Simulation summary

We ran r²SCAN+rVV10 on the reaction Mg-O-H* + ZnEt2 → Mg-O-ZnEt* + C2H6 (next cycle's ligand exchange; following O-H* + MgCp2 → O-Mg(C5H5)* + CpH and then O-Mg(C5H5)* + H2O → O-Mg(OH)* + CpH; the grafted Mg is bonded to two O and one OH of the surface) on hydroxylated α-cristobalite SiO2(101) (single silanols, 4.9 OH/nm²) (1.63 nm² cell) (remark: other bonds change too; the starting surface has a lower form) and found that its saddle-point distance R(H···C) of the bond formed in the reaction is 1.50 angstrom, its saddle-point distance R(Zn···O) of the bond formed in the reaction is 2.68 angstrom, its saddle-point distance R(O···H) of the bond broken in the reaction is 1.18 angstrom, its saddle-point distance R(Zn···C) of the bond broken in the reaction is 2.11 angstrom and its TS imaginary frequency (lower bound) is 774 cm^-1.
When the reaction Si-H* + InMe2(dmp) → Si-InMe(dmp)* + CH4 (ligand exchange on a hydrogen-ended surface; dmp = 3-dimethylaminopropyl) on Si(100)-(2×1), with one H on each dimer atom (1.18 nm² cell) is calculated with r²SCAN+rVV10, the saddle-point distance R(H···C) of the bond formed in the reaction is 1.50 angstrom, the saddle-point distance R(In···Si) of the bond formed in the reaction is 3.13 angstrom, the saddle-point distance R(Si···H) of the bond broken in the reaction is 1.84 angstrom, the saddle-point distance R(In···C) of the bond broken in the reaction is 2.43 angstrom and the TS imaginary frequency (lower bound) is 1211 cm^-1.
We ran r²SCAN+rVV10 on the reaction O-H* + In(EtCp) → O-In* + EtCpH (first ligand exchange) on hydroxylated bixbyite In2O3(111) with 3.4 bridging OH/nm² (1.78 nm² cell) and found that its TS distance between the H and C atoms that become bonded is 1.27 angstrom, its TS distance between the In and O atoms that become bonded is 2.14 angstrom, its transition-state interatomic distance of the O–H bond broken in the reaction is 1.42 angstrom, its TS bond length r(In–C), shortest of 5 bonds broken in the reaction is 2.88 angstrom, its TS bond length r(In–C), longest of 5 bonds broken in the reaction is 3.60 angstrom and its lower bound on the TS imaginary frequency is 724 cm^-1.